Computed values

Formula	Space group	System	Method	Remark	Static dielectric constant	measured
10H-SiC	No. 156	-0.5% uniaxial strain along [0001]	r²SCAN	-	9.9	unstrained SiC (α, P63mc): static permittivity 9.7 (298 K)
rhombohedral Y3SeS2F3	No. 155	-	GGA-PBEsol	-	17.6	-
cubic Sr2LuAsO6	No. 225	-	GGA-PBEsol	-	28.2	-
tetragonal Ba2CdWO6	No. 87	-	GGA-PBEsol	-	27.5	-
monoclinic CsPdBr3	No. 12	-	r²SCAN	-	6.0	-
Mg2AgGaTe4	I-42m	-	GGA-PBEsol	doubtful	10.2	-
Na2ThAu2Te4	C2/m	-	GGA-PBEsol	doubtful	16.8	-
tetragonal ordered Sr0.5Ca0.5B2C2	No. 97	-	SG4	doubtful	21.9	-
monoclinic IrSbP	No. 14	+1.5% biaxial strain in the (001) plane	GGA-PBEsol	doubtful	28.4	-
monoclinic ordered CdSiP1.5Sb0.5	No. 5	on the lattice of Cd2Si2P3As	r²SCAN	doubtful	12.8	-
orthorhombic Ba2SrS3	No. 71	-	GGA-PBEsol	-	14.1	-
tetragonal Li2BaSnO4	No. 121	-	r²SCAN+D3(BJ)	-	10.2	-
trigonal BaSr2ZnSi2O8	No. 164	-1.5% biaxial strain in the (11-20) plane	r²SCAN	-	17.2	-
tetragonal Zr2Pd2AlSb	No. 122	-	GGA-PBEsol	doubtful	25.4	-
monoclinic La2SnSe4	No. 12	on the lattice of Y2SnSe4	GGA-PBEsol	doubtful	26.3	-
trigonal ZnS	No. 156	+1.6% biaxial strain in the (0001) plane	GGA-PBEsol	-	9.2	unstrained ZnS (sphalerite, F-43m): static permittivity 8.3 (mineral)